Computed values

optB88-vdW//rev-vdW-DF2 gives the reaction Ti(CH3CH(CH2)CH3)F3* → Ti(CH3C(CH2)CH3)F3* + H* on Al-terminated γ-TiAl(110) (remark: this method puts whole depositions too far uphill) a reaction energy with each species adsorbed separately of 0.18 eV.

rev-vdW-DF2 predicts that the surface reaction cyclo[CH2CH2CH2CH2CH2CH2CH2CH](ads) → cyclo[CH2CH2CH2CH2CH2CH2CHCH](ads) + H(ads) on PtSi(011) (Si termination, b < a < c setting) (remark: not checked against measurements) has a reaction energy with each species adsorbed separately of -0.20 eV.

RPBE//rev-vdW-DF2 gives the reaction Mo(PF3)6* → Mo(PF3)5* + PF3* on Si-terminated tetragonal MoSi2(112) precovered with 15.7 Si per nm² (1.65 nm² cell) (remark: this method puts whole depositions too far uphill; the surface itself rearranges; the layer rearranges into a lower form than its reference; the search may have missed a lower arrangement of the layer; the layer is metastable) a reaction energy with each species adsorbed separately of 0.34 eV.

optB88-vdW//rev-vdW-DF2 gives the reaction CH2CH* → C2H2* + H* on Mo/N-terminated β-Mo2N(001) (remark: not checked against measurements) a reaction energy with each species adsorbed separately of 0.00 eV.